amorphous InGaZnO4 quenched at 270 K/ps, O atom (bonded to 2 In and 2 Zn; 3.89 Å from the defect) at an O vacancy holding two H (charge +2; as one H on metal and a hydroxyl; the missing O was bonded to 2 Ga and 1 Zn; nearest metals Ga at 1.8 Å, Zn at 1.9 Å, Ga at 2.4 Å, In at 2.8 Å and Zn at 3.6 Å)
functional: HSE06 on r²SCAN geometries
remark: such values missed their lab check; a learned potential made the glass; includes a lasting rearrangement of the glass
¹⁷O QCC (C_Q): -3.18 MHz